r2SCAN run on cubic strontium zirconium ruthenium oxide Sr2ZrRuO6 (space group Fm-3m, cubic) finished: E_form = -2.81 eV atom⁻¹
r2SCAN run on monoclinic ordered W0.75Mo0.25O3 (space group Cm, monoclinic) finished: E_form = -2.26 eV atom⁻¹
r2SCAN+rVV10 run on tetragonal intermetallic RbMnBi (space group P4/nmm, tetragonal) finished: net spin moment = 0.00 μB per atom
PBEsol run on tetragonal ZrTe3 (zirconium tritelluride) (space group P4/nmm, tetragonal) (remark: doubtful) finished: near-Fermi-level density of states (DOS, window half-width ≈ 0.2 eV) = 0.667 states/eV per atom
v2-sregTM run on tetragonal titanium silicide Ti2Si (space group I4/mcm, tetragonal) finished: theoretical VBM–CBM gap = 0.00 eV
r2SCAN+SOC run on orthorhombic niobium palladium silicide NbPdSi (space group Pnma, orthorhombic), biaxially strained by -1% in the (001) plane finished: near-Fermi-level density of states (DOS, window half-width ≈ 0.4 eV) = 0.528 states/eV per atom
r2SCAN run on TiWCSi (space group R3m), -1.2% biaxial strain in the (0001) plane finished: near-Fermi-level density of states (DOS, window half-width ≈ 0.2 eV) = 0.743 states/eV per atom, average Fermi velocity = 3.955 10⁵ m/s, E(ε) − E(0) = 2.498 meV atom⁻¹, average of the two in-plane principal stresses (tension taken as positive) = -2.288 GPa
PBEsol run on monoclinic intermetallic FePd4Ni4 (space group C2/m, monoclinic), biaxially strained by +2% in the (100) plane finished: maximum distance from Fe to its first-shell neighbors = 2.718 Å, ε⊥ (normal to the (100) plane) = -1.428 %
PET-MAD-S 1.6 (machine-learned potential) run on monoclinic CuAsN2 (space group C2, monoclinic) finished: volume per atom = 11.4 Å³/atom
PET-OMat-S (machine-learned potential) run on orthorhombic intermetallic Nb2PtNi3 (space group Pmm2, orthorhombic) finished: lowest zone-center optical phonon frequency (negative if imaginary) = 84.51 cm-1
HSE06 run on B8N2AsP3Sb2 (space group C2) finished: theoretical lowest direct bandgap = 2.003 eV, median optical excitation energy = 6.108 eV
r2SCAN run on Hf3NiP (space group Cmcm) finished: calculated density = 11.22 g cm⁻³, mean distance to the closest neighbouring atom = 2.536 Å, unit cell dimension a = 3.499 Å, b-axis lattice constant = 11.34 Å, c-axis lattice parameter = 9.324 Å, average P-site bond length (6 nearest neighbors) = 2.524 Å
r2SCAN run on B11 TiAu (space group P4/nmm) finished: near-Fermi-level density of states (DOS, window half-width ≈ 0.2 eV) = 0.493 states/eV per atom, average Fermi velocity = 4.221 10⁵ m/s
PBEsol run on Ag3P11 (space group Cm), +2% biaxial strain in the (100) plane finished: theoretical lowest direct bandgap = 1.049 eV
PBEsol run on rhombohedral zinc hafnium oxide Zn2Hf7O16 (space group R-3, rhombohedral) finished: theoretical VBM–CBM gap = 3.14 eV
r2SCAN run on hexagonal Laves phase Mn2Co3Ge (space group P63/mmc, hexagonal), biaxially strained by -1% in the (11-20) plane finished: near-Fermi-level density of states (DOS, window half-width ≈ 0.4 eV) = 0.591 states/eV per atom, spin polarisation of the electronic states near the Fermi level = -46.09 %, maximum site-projected spin moment = 3.873 Bohr magnetons, E(ε) − E(0) = 2.396 meV atom⁻¹, average of the two in-plane principal stresses (tension taken as positive) = -2.885 GPa